Q: What does PBE+D3(BJ) give for TaNbWSe₄S₂ (space group #8)?
A: The cell length a is 15.85 Å, the b-axis length is 3.334 Å, the unit-cell parameter c is 7.240 Å, the theoretical density is 7.765 g/cm3, the mean nearest-neighbor separation is 2.490 Å and the conventional-cell β is 110.5 deg.

Q: What does rev-vdW-DF2 give for a freestanding sheet of GeTiO₃ (space group #148) (2 layers)?
A: The calculated band gap E_g is 1.45 eV.

Q: What does DFT-HSE06 give for the (110) surface of GeSe₂ (germanium diselenide) (space group #122) (8.5 Å film)?
A: The EA is 4.38 eV.

Q: What does DFT-PBE give for NiCu₂Al₄ (space group #160)?
A: The V/N is 14.1 A^3/atom.

Task: estimate the PBE+D4 result for a freestanding sheet of Ga₄TeSe₂S (space group #10) (1 layer) (remark: doubtful: it includes the strain energy of another functional's geometry).
Answer: enthalpy of formation -0.46 eV per atom

Q: What does DFT-PBE give for Mn2V2O7 (space group C2/m) (remark: doubtful: it includes the strain energy of another functional's geometry)?
A: The enthalpy of formation is -2.08 eV per atom.

Q: What does DFT-PBE give for ScTaO₄ (scandium tantalate) (space group #12)?
A: The V/N is 14.0 A^3/atom.

Q: What does DFT-PBE give for rocksalt cadmium telluride (110) (8.6 Å film)?
A: The surface energy is 0.25 J/m².

Q: What does DFT-PBEsol give for Re₂Ni₄GaAl (100) (space group #12) (10.6 Å film)?
A: The surface energy is 2.53 J/m².

Q: What does DFT-PBE give for the (100) surface of HfTiGeSi3 (space group C2) (4.3 Å film)?
A: The E_vac − E_F is 4.19 eV.

Q: What does DFT (LDA) give for the Bi_{Ge} defect (site 3 of 6) in ordered Si₀.₅Ge₀.₅ (space group #8) (1 in 18)?
A: The calculated E_gap (HOMO-LUMO) is 0.000 eV.

Q: What does DFT-PBEsol give for AuTlSe₂ (100) (space group #119) (3.7 Å film)?
A: The calculated band gap E_g is 0.00 eV.

Task: estimate the DFT-r2SCAN result for TaTi₅C₄Si₂ (space group #156).
Answer: enthalpy of formation -0.92 eV per atom

Task: estimate the DFT-PBEsol result for the Cd_{Zn} defect in defect chalcopyrite zinc thiogallate (1 in 5).
Answer: energy of substitution 0.44 eV

Task: estimate the PBE0 result for Bi substituting for Sn in SnGeSi2O8 (space group Pm) (1 in 4) (remark: doubtful).
Answer: total magnetization of the cell 0.500 μ_B and largest on-site spin moment 0.092 μ_B

Q: What does DFT-r2SCAN give for hcp manganese (0001) (space group #194) (8.0 Å film) (remark: doubtful)?
A: The density of electronic states g(E) within roughly 0.2 eV on either side of the Fermi level is 0.975 states/eV per atom.

Task: estimate the DFT-PBE result for the v_{Nb}× defect (site 1 of 2) in TiNb₂TaC₄ (space group #10) (32-atom cell, from the pure elements).
Answer: defect formation energy 4.87 eV

Task: estimate the DFT-PBE result for the (010) surface of NbMo5 (space group Cmmm) (8.9 Å film) (remark: doubtful: it includes the strain energy of another functional's geometry).
Answer: surface energy 2.66 J/m²

Task: estimate the SevenNet-0+D3(BJ) (machine-learned potential) result for ordered Mg₀.₅Zn₀.₅Cl₂ (space group #12) (remark: without LO-TO splitting).
Answer: top zone-centre optical mode 277 1/cm

Task: estimate the DFT (LDA) result for a freestanding sheet of Bi₃SbO₄Br₄ (remark: doubtful).
Answer: EA 5.12 eV

Task: estimate the MS2 result for a (001)-oriented film of HfVGe (about 7 Å thick (on the ordered crystal's own axes), with As for the outermost Ge).
Answer: density of electronic states g(E) within roughly 0.2 eV on either side of the Fermi level 0.587 states/eV per atom

Task: estimate the DFT-PBE result for Ga substituting for Si (next to 5 Si and 5 W) in W3GeSi5 (space group Imm2) (1 in 15).
Answer: energy of substitution 0.54 eV

Q: What does DFT-PBEsol give for the Zn_{Cu}× defect (site 2 of 2) in Cu₆ZnGe (space group #187) (24-atom cell)?
A: The density of electronic states g(E) within roughly 0.4 eV on either side of the Fermi level is 0.300 states/eV per atom.

Q: What does optB88-vdW give for the Cd_{In} defect (site 2 of 5) in Ag₄In₇Bi (space group #38) (3.57% Cd) (remark: doubtful)?
A: The density of electronic states g(E) within roughly 0.4 eV on either side of the Fermi level is 0.358 states/eV per atom.